[r2SCAN+rVV10] film of Pna21 MgGeN2(010) on P3121 GeO2(10-10): minimum interfacial distance = 1.77 Å, interface dipole potential step ΔV = -1.53 eV
[r2SCAN+rVV10] film of Pm-3m LuMg(111) on P-3m1 Sc2C(0001): minimum interfacial distance = 3.11 Å, contact potential difference (CPD) = -0.43 eV